Computed values

amorphous InGaZnO4 cooled from the melt at 270 K/ps, Ga atom (bonded to 4 O; 3.47 Å from the defect) at interstitial H (charge +1; as a hydroxyl; nearest metals Ga at 2.6 Å, Zn at 2.7 Å, In at 2.7 Å, In at 3.0 Å and In at 3.0 Å) by DFT (r2SCAN) (remark: such values missed their lab check; a learned potential made the glass; includes a lasting rearrangement of the glass) -> ⁷¹Ga NMR quadrupolar coupling parameter C_Q 9.5 MHz, EFG tensor asymmetry 0.72